First-principles data

TiSnPtSe6 (titanium tin platinum selenide) [Cm]; TASK (remark: doubtful); effective mass of electrons 1.41 m₀
AgBr4I2Na2Y [P1]; r²SCAN; effective mass of electrons 0.95 m₀
AlGeTe3 [P-31m]; r2SCAN+rVV10 (remark: doubtful); effective mass of electrons 0.40 m₀
Sr4Br7Cl [Pm]; r²SCAN; effective mass of electrons 0.35 m₀
CaFI [P4/nmm]; WC; effective mass of electrons 0.72 m₀
Li2InAlSe4 [I-4]; r2SCAN+D3(BJ); effective mass of electrons 0.30 m₀
NaSrZnBi [F-43m]; rev-vdW-DF2 (remark: doubtful: the gap is so narrow that the bands may be inverted); effective mass of electrons 0.20 m₀
BrCsIRb [Imm2]; TASK; effective mass of electrons 0.42 m₀
ClLiMgSe [R3m]; TASK; effective mass of electrons 0.35 m₀
Be2SSe4Zn3 [R3m]; PBEsol; effective mass of electrons 0.17 m₀
HfPt2S3Se3 [P3m1]; vdW-DF (remark: doubtful); effective mass of electrons 0.47 m₀
Ga5AlAs6 [C222]; r²SCAN; effective mass of electrons 0.07 m₀
Cs3Po2S2Ta [Fmm2]; r²SCAN; effective mass of electrons 1.00 m₀
Cs2Ga2BiAsO [Cm]; LDA; effective mass of electrons 0.21 m₀
Ga2In2SSe3 [Cm]; rMS-RPBEl; effective mass of electrons 0.18 m₀
CsMgAuTe2 (cesium magnesium gold telluride) [Cmme]; TASK; effective mass of electrons 0.44 m₀